DFT results

At the hybrid DFT (HSE06) level, Gd-doped, O-deficient tetragonal Hf0.25Zr0.75O2 (P42/nmc) with Gd on 6.25% of cation sites and compensating vacancies on 1.56% of O sites (no applied stress, one SQS realization with cell contents Zr23Hf7Gd2O63) (remark: not checked against measurements) shows an average high-frequency dielectric constant ε_∞ of 4.60.
According to r²SCAN+rVV10, polar orthorhombic (Pca21) ZrO2 with Sc on 6.25% of the cation sites and H on 3.12% of the anion sites (no applied stress, one SQS realization with cell contents Zr30Sc2O62H2) (remark: not checked against measurements) has an average high-frequency dielectric constant ε_∞ of 5.05.
According to DFT (PBEsol), centrosymmetric tetragonal P42/nmc ZrO2 with Se on 3.12% of the anion positions (Zr32O62Se2 supercell, zero stress) (remark: not checked against measurements; the tetragonal cell is distorted, and is tetragonal only on average; the cell is held, and may deform if free) has an average high-frequency dielectric constant ε_∞ of 5.79.
At the r²SCAN+rVV10 level, polar orthorhombic (Pca21) ZrO2 with Al on 3.12% of the cation sites and Cl on 1.56% of the anion sites (no applied stress, one SQS realization with cell contents Zr31AlO63Cl) (remark: not checked against measurements) shows an average high-frequency dielectric constant ε_∞ of 5.01.